Calculated properties

Task: estimate the LAK with a full core hole on r²SCAN geometries result for an O atom (of a hydroxyl; neighbours In at 2.09 Å (which has 5 O), In at 2.17 Å (6 O); H at 0.980 Å; 0.98 Å from the defect) at interstitial H (charge +1; as a hydroxyl; nearest metals Zn at 2.3 Å, In at 2.6 Å, In at 2.8 Å, In at 2.9 Å and Zn at 3.2 Å) in amorphous In-Zn mixed oxide with a molar In-to-Zn ratio of 1:2 (remark: such values missed their lab check; a learned potential made the glass).
Answer: ΔE_onset (O K-edge XAS, relative to the same atom without the defect) 2.30 eV and centre-of-gravity shift of the O K-edge absorption spectrum with respect to the same atom in the defect-free cell 0.83 eV

Q: What does LAK with a full core hole on r²SCAN geometries give for an O atom (neighbours Ga at 1.86 Å (which has 5 O), Ga at 1.93 Å (5 O), In at 2.44 Å (6 O); 2.87 Å from the defect) at an O vacancy (charge +2; the missing O was bonded to 1 In and 2 Ga; nearest metals Ga at 2.1 Å, Ga at 2.4 Å, Ga at 2.8 Å, In at 3.2 Å and Ga at 3.4 Å) in amorphous In-Ga mixed oxide with a molar In-to-Ga ratio of 1:2 (remark: such values missed their lab check; a learned potential made the glass; includes a lasting rearrangement of the glass)?
A: The ΔE_onset (O K-edge XAS, relative to the same atom without the defect) is -0.75 eV and the centre-of-gravity shift of the O K-edge absorption spectrum with respect to the same atom in the defect-free cell is -0.16 eV.

Q: What does r²SCAN with half a core hole give for an O atom (neighbours Zn at 2.04 Å (which has 5 O), In at 2.10 Å (5 O), In at 2.18 Å (5 O), In at 2.28 Å (5 O); 2.36 Å from the defect) at an O vacancy (charge +2; the missing O was bonded to 4 In; nearest metals In at 2.3 Å, In at 2.4 Å, In at 2.5 Å, In at 2.6 Å and Ga at 3.5 Å) in a-In–Ga–Zn–O with cation ratio In:Ga:Zn = 3:1:2 (remark: such values missed their lab check; a learned potential made the glass)?
A: The ΔE_onset (O K-edge XAS, relative to the same atom without the defect) is -0.37 eV and the centre-of-gravity shift of the O K-edge absorption spectrum with respect to the same atom in the defect-free cell is -0.25 eV.

Task: estimate the r²SCAN with half a core hole result for the O atom (of those within 4 Å) whose 1s level changes most at an O vacancy (charge +2) in a-In–Ga–Zn–O with cation ratio In:Ga:Zn = 3:1:1 (remark: such values missed their lab check; a learned potential made the glass; some sites aren't minima in HSE06; some sites include a lasting rearrangement of the glass).
Answer: O K-edge XAS onset shift vs. the same atom without the defect (mean of 34 sites) -0.15 eV, O K-edge absorption onset shift relative to the same atom without the defect, minimum over 34 sites -1.48 eV, O K-edge XANES onset shift vs. the same atom without the defect (max of 34 sites) 0.71 eV, site-to-site variation in the shift of the oxygen K-edge onset (1σ, 34 sites) 0.45 eV and site-matched ΔE0 of the O K edge onset relative to the pristine host, averaged over 5 sites bonded to 2 In, 1 Ga and 1 Zn -0.09 eV

Task: estimate the r²SCAN with half a core hole result for an O atom (neighbours Ga at 1.81 Å (which has 4 O), Ga at 1.84 Å (5 O), Zn at 2.06 Å (4 O); 3.53 Å from the defect) at an O vacancy (charge 0; the missing O was bonded to 2 Ga and 1 Zn; nearest metals Ga at 1.4 Å, Ga at 1.6 Å, Zn at 2.4 Å, Ga at 3.1 Å and Ga at 3.3 Å) in amorphous Ga-Zn mixed oxide with a molar Ga-to-Zn ratio of 2:1 (remark: such values missed their lab check; a learned potential made the glass).
Answer: ΔE_onset (O K-edge XAS, relative to the same atom without the defect) -0.42 eV and centre-of-gravity shift of the O K-edge absorption spectrum with respect to the same atom in the defect-free cell 0.30 eV

Q: What does LAK with a full core hole on r²SCAN geometries give for an O atom (neighbours Ga at 1.82 Å (which has 4 O), Zn at 1.95 Å (4 O), In at 2.09 Å (3 O); 2.6 Å from the defect) at an O vacancy (charge 0; the missing O was bonded to 1 In and 3 Zn; nearest metals In at 1.4 Å, Zn at 1.7 Å, Zn at 2.1 Å, Zn at 2.4 Å and Ga at 3.7 Å) in a-InGaZnO4 obtained at a quenching rate of 270 K ps⁻¹ (remark: such values missed their lab check; a learned potential made the glass)?
A: The ΔE_onset (O K-edge XAS, relative to the same atom without the defect) is 0.06 eV and the centre-of-gravity shift of the O K-edge absorption spectrum with respect to the same atom in the defect-free cell is 0.02 eV.

Task: estimate the r²SCAN with a full core hole result for the O atom (of those within 4 Å) whose 1s level changes most at an O vacancy (charge +2) in amorphous In-Zn oxide (In:Zn = 1:1) (remark: such values missed their lab check; a learned potential made the glass; some sites aren't minima in HSE06; some sites include a lasting rearrangement of the glass).
Answer: O K-edge XANES onset shift vs. the same atom without the defect (max of 32 sites) 0.66 eV, site-to-site variation in the shift of the oxygen K-edge onset (1σ, 32 sites) 0.40 eV, E_onset(defect) − E_onset(defect-free) for the O K edge of the same atom, averaged over the 9 sites bound to 2 In and 2 Zn -0.20 eV, shift of the O K-edge absorption onset relative to the same atom without the defect, mean over the 4 sites bonded to 3 In -0.12 eV, E_onset(defect) − E_onset(defect-free) for the O K edge of the same atom, averaged over the 8 sites bound to 3 In and 1 Zn -0.13 eV and E_onset(defect) − E_onset(defect-free) for the O K edge of the same atom, averaged over the 6 sites bound to 1 In and 3 Zn -0.11 eV

Q: What does r²SCAN with a full core hole give for an O atom (neighbours Ga at 1.82 Å (which has 4 O), Ga at 1.83 Å (4 O), Ga at 2.18 Å (5 O); 2.43 Å from the defect) at an O vacancy (charge +2; the missing O was bonded to 3 Ga; nearest metals Ga at 1.9 Å, Ga at 2.1 Å, Ga at 2.4 Å, Ga at 3.5 Å and Ga at 3.5 Å) in non-crystalline Ga2O3 (remark: such values missed their lab check; a learned potential made the glass)?
A: The ΔE_onset (O K-edge XAS, relative to the same atom without the defect) is -0.50 eV and the centre-of-gravity shift of the O K-edge absorption spectrum with respect to the same atom in the defect-free cell is -0.26 eV.

Q: What does r²SCAN with half a core hole give for an O atom (neighbours Zn at 1.83 Å (which has 4 O), Zn at 1.86 Å (4 O), Zn at 1.91 Å (4 O); 2.74 Å from the defect) at an O vacancy (charge +2; the missing O was bonded to 1 Ga and 2 Zn; nearest metals Ga at 2.4 Å, Zn at 2.7 Å, Zn at 2.7 Å, Zn at 2.7 Å and Zn at 2.8 Å) in amorphous Ga-Zn mixed oxide with a molar Ga-to-Zn ratio of 1:5 (remark: such values missed their lab check; a learned potential made the glass)?
A: The ΔE_onset (O K-edge XAS, relative to the same atom without the defect) is -0.24 eV and the centre-of-gravity shift of the O K-edge absorption spectrum with respect to the same atom in the defect-free cell is 0.13 eV.

Q: What does r²SCAN with a full core hole give for an O atom (neighbours Ga at 1.87 Å (which has 5 O), Zn at 1.97 Å (4 O), In at 2.11 Å (6 O); 3.07 Å from the defect) at an O vacancy (charge 0; the missing O was bonded to 1 In, 1 Ga and 1 Zn; nearest metals In at 1.4 Å, Zn at 1.9 Å, Zn at 2.7 Å, Ga at 3.1 Å and In at 3.4 Å) in a-In–Ga–Zn–O with cation ratio In:Ga:Zn = 4:2:3 (remark: such values missed their lab check; a learned potential made the glass)?
A: The ΔE_onset (O K-edge XAS, relative to the same atom without the defect) is -0.22 eV and the centre-of-gravity shift of the O K-edge absorption spectrum with respect to the same atom in the defect-free cell is 0.17 eV.

Task: estimate the r²SCAN with a full core hole result for the O atom (of those within 4 Å) whose 1s level changes most at an O vacancy (charge +2) in amorphous Ga-Zn mixed oxide with a molar Ga-to-Zn ratio of 5:1 (remark: such values missed their lab check; a learned potential made the glass; some sites include a lasting rearrangement of the glass).
Answer: E_onset(defect) − E_onset(defect-free) for the O K edge of the same atom, averaged over the 6 sites bound to 2 Ga and 1 Zn -0.08 eV, shift of the O K-edge absorption onset relative to the same atom without the defect, mean over the 20 sites bonded to 3 Ga 0.20 eV, E_onset(defect) − E_onset(defect-free) for the O K edge of the same atom, averaged over the 5 sites bound to 3 Ga and 1 Zn 0.10 eV, 35-site average of the O K-edge NEXAFS centroid shift with respect to the same atom in the defect-free cell -0.11 eV, defect-induced shift of the O K-edge XAS centroid for the same atom (lowest of 35 sites) -0.76 eV and shift in the center of gravity of the O K-edge absorption spectrum relative to the same atom in the defect-free structure, highest value among 35 sites 0.67 eV

Task: estimate the r²SCAN with half a core hole result for an O atom (of a hydroxyl; neighbours In at 2.14 Å (which has 5 O), In at 2.37 Å (6 O), In at 2.43 Å (5 O); H at 0.986 Å; 0.99 Å from the defect) at interstitial H (charge +1; as a hydroxyl; nearest metals In at 2.5 Å, In at 2.6 Å, In at 2.8 Å, In at 2.9 Å and Ga at 3.1 Å) in amorphous In-Ga-Zn oxide (In:Ga:Zn = 2:3:1) (remark: such values missed their lab check; a learned potential made the glass).
Answer: ΔE_onset (O K-edge XAS, relative to the same atom without the defect) 2.00 eV and centre-of-gravity shift of the O K-edge absorption spectrum with respect to the same atom in the defect-free cell 1.51 eV

Q: What does r²SCAN with half a core hole give for an O atom (of a hydroxyl; neighbours Ga at 1.93 Å (which has 4 O), In at 2.33 Å (6 O), In at 2.60 Å (6 O); H at 0.973 Å; 0.97 Å from the defect) at interstitial H (charge +1; as a hydroxyl; nearest metals Ga at 2.4 Å, Zn at 2.7 Å, In at 2.7 Å, Ga at 2.8 Å and In at 3.2 Å) in amorphous In-Ga-Zn oxide (In:Ga:Zn = 3:2:1) (remark: such values missed their lab check; a learned potential made the glass)?
A: The ΔE_onset (O K-edge XAS, relative to the same atom without the defect) is 2.22 eV and the centre-of-gravity shift of the O K-edge absorption spectrum with respect to the same atom in the defect-free cell is 1.22 eV.

Task: estimate the LAK with a full core hole on r²SCAN geometries result for an O atom (neighbours Ga at 1.88 Å (which has 4 O), Ga at 1.90 Å (4 O), Ga at 1.93 Å (4 O); 3.81 Å from the defect) at an O vacancy (charge +2; the missing O was bonded to 3 Ga; nearest metals Ga at 1.7 Å, Ga at 2.1 Å, Ga at 2.2 Å, Ga at 2.5 Å and Ga at 3.3 Å) in amorphous In-Ga mixed oxide with a molar In-to-Ga ratio of 1:5 (remark: such values missed their lab check; a learned potential made the glass).
Answer: ΔE_onset (O K-edge XAS, relative to the same atom without the defect) 0.67 eV and centre-of-gravity shift of the O K-edge absorption spectrum with respect to the same atom in the defect-free cell -0.24 eV

Task: estimate the r²SCAN with a full core hole result for an O atom (neighbours Ga at 1.99 Å (which has 5 O), In at 2.15 Å (5 O), In at 2.18 Å (6 O), In at 2.45 Å (5 O); 2.8 Å from the defect) at an O vacancy (charge +2; the missing O was bonded to 3 In; nearest metals In at 2.7 Å, In at 2.7 Å, Ga at 2.8 Å, In at 2.9 Å and In at 3.2 Å) in amorphous In-Ga mixed oxide with a molar In-to-Ga ratio of 1:1 (remark: such values missed their lab check; a learned potential made the glass).
Answer: ΔE_onset (O K-edge XAS, relative to the same atom without the defect) -0.07 eV and centre-of-gravity shift of the O K-edge absorption spectrum with respect to the same atom in the defect-free cell -0.13 eV

Q: What does LAK with a full core hole on r²SCAN geometries give for an O atom (of a hydroxyl; neighbours Zn at 2.03 Å (which has 4 O), In at 2.22 Å (5 O), Ga at 2.27 Å (5 O); H at 0.975 Å; 0.98 Å from the defect) at interstitial H (charge +1; as a hydroxyl; nearest metals Zn at 2.2 Å, Zn at 2.4 Å, In at 2.6 Å, Zn at 2.6 Å and Ga at 2.9 Å) in a-In–Ga–Zn–O with cation ratio In:Ga:Zn = 1:3:2 (remark: such values missed their lab check; a learned potential made the glass)?
A: The ΔE_onset (O K-edge XAS, relative to the same atom without the defect) is 1.35 eV and the centre-of-gravity shift of the O K-edge absorption spectrum with respect to the same atom in the defect-free cell is 0.64 eV.

Q: What does LAK with a full core hole on r²SCAN geometries give for an O atom (neighbours In at 2.08 Å (which has 5 O), In at 2.12 Å (5 O), In at 2.12 Å (5 O); 2.68 Å from the defect) at an O vacancy (charge +2; the missing O was bonded to 3 In; nearest metals In at 2.4 Å, In at 2.6 Å, In at 2.8 Å, In at 2.8 Å and Ga at 2.9 Å) in amorphous In-Ga mixed oxide with a molar In-to-Ga ratio of 3:1 (remark: such values missed their lab check; a learned potential made the glass)?
A: The ΔE_onset (O K-edge XAS, relative to the same atom without the defect) is -0.44 eV and the centre-of-gravity shift of the O K-edge absorption spectrum with respect to the same atom in the defect-free cell is -0.20 eV.

Q: What does LAK with a full core hole on r²SCAN geometries give for an O atom (neighbours Ga at 1.91 Å (which has 4 O), In at 2.12 Å (5 O), In at 2.21 Å (5 O), In at 2.31 Å (6 O); 2.32 Å from the defect) at an O vacancy (charge 0; the missing O was bonded to 4 In; nearest metals In at 1.7 Å, In at 1.9 Å, In at 2.3 Å, In at 2.4 Å and Ga at 3.5 Å) in amorphous In-Ga mixed oxide with a molar In-to-Ga ratio of 2:1 (remark: such values missed their lab check; a learned potential made the glass; it may ionize in a larger cell)?
A: The ΔE_onset (O K-edge XAS, relative to the same atom without the defect) is -0.86 eV and the centre-of-gravity shift of the O K-edge absorption spectrum with respect to the same atom in the defect-free cell is -0.17 eV.

Task: estimate the LAK with a full core hole on r²SCAN geometries result for an O atom (of a hydroxyl; neighbours Zn at 1.99 Å (which has 4 O), In at 2.15 Å (6 O); H at 0.986 Å; 0.99 Å from the defect) at interstitial H (charge +1; as a hydroxyl; nearest metals Zn at 2.3 Å, Zn at 2.5 Å, In at 2.7 Å, Ga at 2.9 Å and Ga at 3.0 Å) in a-In–Ga–Zn–O with cation ratio In:Ga:Zn = 2:2:1 (remark: such values missed their lab check; a learned potential made the glass; includes a lasting rearrangement of the glass).
Answer: ΔE_onset (O K-edge XAS, relative to the same atom without the defect) 1.34 eV and centre-of-gravity shift of the O K-edge absorption spectrum with respect to the same atom in the defect-free cell 1.09 eV